Calculated properties

3C-SiC in F-43m, Mn on Si's site, 3C polytype, charge +1, spin 1, about Td symmetry, nucleus: Si with 4 C at 1.88 to 1.89 Å, 4.36 Å from the atom with the most spin, mean of 6 alike by HSE06 (remark: may be spin-contaminated; the isotropic part lacks core polarization) => principal ²⁹Si hyperfine value (smallest in size) -0.33 MHz, principal ²⁹Si hyperfine value (middle in size) -0.38 MHz, principal ²⁹Si hyperfine value (largest in size) -1.04 MHz
diamond cubic Si, platinum–sulfur complex (PtSi–SSi), charge -1, spin 1/2, about Cs symmetry, nucleus: Si with 3 Si at 2.34 to 2.52 Å, 1 S at 2.66 Å and 1 Pt at 2.79 Å, 2.79 Å from the atom with the most spin by HSE06 (remark: this charge is never the stable one; the isotropic part lacks core polarization) => principal ²⁹Si hyperfine value (smallest in size) 17.1 MHz, principal ²⁹Si hyperfine value (middle in size) 17.1 MHz, principal ²⁹Si hyperfine value (largest in size) 18.6 MHz